First-principles data

crystal	case	theory	remark	segregation energy from a substitutional site in bulk IrAl (negative if bound) [eV]
Ir-substituting P at the [001] symmetric tilt Σ5 (310) grain boundary in CsCl-type IrAl	solute on the roomiest Ir site, 0.85 nm² of boundary per solute atom	DFT (r2SCAN)	not checked against measurements; the solute relaxes over 1 Å off that site	-2.31